First-principles data

Formula & System & Method & Remark & Integrated IR absorption intensity per cell, polarised along the surface normal [km/mol] \\
\hline
SiO2(101) (α-cristobalite, 4.9 single silanols/nm²) & band of the torsion of NH2 bonded to Mo (mixed with the skeletal bend at Mo bonded to two Cl, N and two O; wag of NH2 bonded to Mo; one mode per cell) at the reacting site after the step O-MoOCl3* + NH3 → O-MoOCl2(NH2)* + HCl (earlier: MoOCl4 binds at O-H and loses Cl as HCl), 1.6 nm² supercell & r²SCAN+rVV10 & not checked against measurements; the product may have lower forms; less sure, as it couples to atoms that were held & 21 \\